HSE predicts that AgGa2AsSe2 (No. 119) has a me* of 0.09 mₑ.
GGA-PBEsol predicts that SrPtSe6 (No. 2) has a me* of 0.33 mₑ.
PBEsol+SOC predicts that Cs4ZnSb2 (No. 166) has a me* of 0.26 mₑ.
HISS gives Ba2AgAsO6 (No. 87) a me* of 2.28 mₑ.
GGA-PBEsol gives ZrIrSb (No. 216) a me* of 0.40 mₑ.
GGA-PBEsol predicts that BaPdTe (No. 109) has a me* of 0.12 mₑ.
SG4 predicts that Ba3SrGe2S8 (No. 6) (remark: doubtful) has a me* of 0.72 mₑ.
SCAN+rVV10 gives YAgS2 (No. 113) a me* of 0.46 mₑ.